{"formula": "reaction H2* + F* → HF* + H* on Si-terminated tetragonal WSi2(112)", "xc": "r2SCAN+rVV10//rev-vdW-DF2", "remark": "the same calculation in rev-vdW-DF2 missed its lab check", "activation energy E_a (reference: reactants adsorbed separately) [eV]": 1.73}
{"formula": "Sr5Ti4O13 in the Ruddlesden-Popper structure", "case": "(001) film at +1% biaxial strain, space group Cmc21, the ideal Ruddlesden-Popper cell's axes a ≤ b", "xc": "PBEsol on r2SCAN+rVV10 geometries", "remark": "this method missed its lab check; its symmetry isn't settled", "optical relative permittivity parallel to a": 5.73, "high-frequency dielectric constant along b": 5.73, "high-frequency dielectric constant along c": 5.66}
{"formula": "initially bare α-quartz SiO2(0001), closed by siloxane bridges, after adsorbing 4.9 HF per nm²", "case": "reaction HF(g) → HF(surface, split or whole), 1.44 nm² cell", "xc": "r2SCAN+rVV10", "remark": "not checked against measurements; a rebuilt layer, which a real surface needn't reach", "mean energy change of the reaction on going from zero to this coverage [eV]": -1.41, "mean energy change of the reaction on going from 3.5 nm⁻² to this coverage [eV]": -1.67}
{"formula": "aqueous cleavage of the Si-N bond of Si(NH2)2(OH)-NHSiH3 (a cluster model of silicon nitride) by HO2⁻ (keeping its O-O bond)", "case": "3 additional explicit water molecules, 1 M etchant, associative mechanism", "xc": "PBE0-D3(BJ)/SMD//B3LYP-D4", "remark": "this method missed its lab check; the change with temperature is unreliable; ωB97M-V's Si-N barriers are far below those from measured etch rates", "log10 of the pseudo-first-order Eyring rate constant per bond in s⁻¹ at 80 °C and 1 mol/L etchant": 4.6}
{"formula": "N on O's site in amorphous In-Ga oxide (In:Ga = 1:5)", "case": "at an O site originally bonded to Ga at 1.82 Å, Ga at 1.85 Å, In at 2.13 Å", "xc": "HISS", "remark": "a learned potential made the glass; not checked against measurements, and a related check on crystals missed; a single hole may be bound too weakly; one site in one model", "effective U parameter (correlation energy) [eV]": 0.83}
{"formula": "amorphous InGaZnO_x (In/Ga/Zn molar ratio 3/2/1)", "case": "O atom (bonded to 1 In and 2 Ga; 3.72 Å from the defect) at an O vacancy (charge +2; the missing O was bonded to 2 In and 1 Ga; nearest metals In at 2.0 Å, In at 2.4 Å, Ga at 2.6 Å, Ga at 3.0 Å and Ga at 3.4 Å)", "xc": "HSE06 on r2SCAN geometries", "remark": "such values missed their lab check; a learned potential made the glass", "¹⁷O quadrupolar coupling constant C_Q [MHz]": 5.01}
{"formula": "the reaction CH2CCH2* → CH2CCH* + H* on N-terminated ε-TaN(10-11)", "xc": "rev-vdW-DF2", "remark": "not checked against measurements", "reaction energy relative to isolated adsorbed species, without coadsorbate interactions [eV]": -0.77}
{"formula": "reaction TiCl(OH)(g) + e⁻ → TiCl(g) + OH⁺(g) + 2e⁻", "xc": "r2SCAN-D4//ωB97X-D3(BJ)", "remark": "not checked against measurements", "thermodynamic energy threshold E_thr at 0 K [eV]": 18.17}